Calculated properties

Q: What does DD-PBE0 on HSE06 geometries give for a vacancy–Ba defect pair (V_O–Ba_Hf) in monoclinic HfO2 (P21/c, monoclinic) (charge -1, spin 1/2, on the O site with 3 Hf at a mean 2.08 Å, about C1 symmetry, nucleus: O with 3 Hf at 2.06 to 2.17 Å, 3.71 Å from the atom with the most spin)?
A: The Fermi contact hyperfine coupling a_iso of ¹⁷O is -7.67 MHz, the A_dip(¹⁷O) (A∥ = A_iso + 2A_dip) is -1.29 MHz, the quadrupolar coupling constant χ of oxygen-17 is 1.75 MHz and the ∫(ρ↑ − ρ↓) dV over the atom's Voronoi cell is 0.035 electrons.

Task: estimate the r²SCAN on HSE06 geometries result for an Y–Hf defect pair (Y_Al–Hf_Al) in alpha-Al2O3 (charge 0, spin 1/2, about C3 symmetry, nucleus: O with 4 Al at 1.86 to 1.99 Å, 3.42 Å from the atom with the most spin, mean of 3 alike) (remark: in a test radical the isotropic part was over 25% off the all-electron value).
Answer: Fermi contact hyperfine coupling a_iso of ¹⁷O -2.97 MHz and A_dip(¹⁷O) (A∥ = A_iso + 2A_dip) -0.58 MHz

Q: What does PBEsol on HSE06 geometries give for a Ta–Ca defect pair (Ta_Zr–Ca_Zr) in monoclinic ZrO2 (P21/c, monoclinic) (charge 0, spin 1/2, about C1 symmetry, nucleus: O with 2 Zr at 2.01 Å and 1 Ca at 2.31 Å, 2.89 Å from the atom with the most spin) (remark: this charge is never the stable one)?
A: The Fermi contact hyperfine coupling a_iso of ¹⁷O is -3.20 MHz, the A_dip(¹⁷O) (A∥ = A_iso + 2A_dip) is -9.40 MHz, the quadrupolar coupling constant χ of oxygen-17 is 1.47 MHz and the ∫(ρ↑ − ρ↓) dV over the atom's Voronoi cell is 0.061 electrons.

Task: estimate the r²SCAN on HSE06 geometries result for a vacancy–Ga defect pair (V_O–Ga_Ti) in rutile TiO2 (charge +2, spin 1/2, about C1 symmetry, nucleus: O with 2 Ti at 1.91 to 2.00 Å and 1 Ga at 1.96 Å, 2.67 Å from the atom with the most spin) (remark: in a test radical the isotropic part was over 25% off the all-electron value).
Answer: Fermi contact hyperfine coupling a_iso of ¹⁷O -4.74 MHz and A_dip(¹⁷O) (A∥ = A_iso + 2A_dip) -5.50 MHz

Task: estimate the DD-PBE0 on HSE06 geometries result for an Y–C defect pair (Y_Zr–C_O) in ordered Hf0.5Zr0.5O2 (Pc, monoclinic) (polar orthorhombic phase, Hf and Zr in alternate (001) planes, charge +2, spin 1/2, on the O site with 2 Hf and 2 Zr at a mean 2.19 Å, about C1 symmetry, nucleus: O with 1 C at 1.39 Å, 2 Zr at 2.19 to 2.36 Å and 1 Hf at 2.27 Å, 1.39 Å from the atom with the most spin).
Answer: Fermi contact hyperfine coupling a_iso of ¹⁷O -9.01 MHz, A_dip(¹⁷O) (A∥ = A_iso + 2A_dip) -13.8 MHz, quadrupolar coupling constant χ of oxygen-17 -6.73 MHz and ∫(ρ↑ − ρ↓) dV over the atom's Voronoi cell 0.084 electrons

Task: estimate the DD-PBE0 on HSE06 geometries result for a Li–C defect pair (Li_Ga–C_O) in β-Ga2O3 (C2/m, monoclinic) (charge +1, spin 1/2, on the Ga site with 6 O at a mean 2.00 Å and the O site with 4 Ga at a mean 2.01 Å, about Cs symmetry, nucleus: O with 3 Ga at 1.83 to 1.88 Å, 2.62 Å from the atom with the most spin) (remark: this charge is never the stable one).
Answer: Fermi contact hyperfine coupling a_iso of ¹⁷O -29.7 MHz, A_dip(¹⁷O) (A∥ = A_iso + 2A_dip) -6.13 MHz, quadrupolar coupling constant χ of oxygen-17 5.37 MHz and ∫(ρ↑ − ρ↓) dV over the atom's Voronoi cell 0.035 electrons

Task: estimate the r²SCAN on HSE06 geometries result for Mn on Ge's site in rutile GeO2 (P42/mnm) (charge -1, spin 2, about D2h symmetry, nucleus: O with 3 Ge at 1.84 to 1.90 Å, 4.4 Å from the atom with the most spin, mean of 2 alike) (remark: in a test radical the isotropic part was over 25% off the all-electron value).
Answer: Fermi contact hyperfine coupling a_iso of ¹⁷O -4.97 MHz and A_dip(¹⁷O) (A∥ = A_iso + 2A_dip) -0.22 MHz

Task: estimate the DD-PBE0 on HSE06 geometries result for a S–Mg defect pair (S_O–Mg_Si) in α-quartz SiO2 (charge -1, spin 1/2, about C1 symmetry, nucleus: O with 1 Si at 1.57 Å and 1 Mg at 1.89 Å, 2.67 Å from the atom with the most spin).
Answer: Fermi contact hyperfine coupling a_iso of ¹⁷O -48.9 MHz, A_dip(¹⁷O) (A∥ = A_iso + 2A_dip) -14.6 MHz, quadrupolar coupling constant χ of oxygen-17 -2.51 MHz and ∫(ρ↑ − ρ↓) dV over the atom's Voronoi cell 0.087 electrons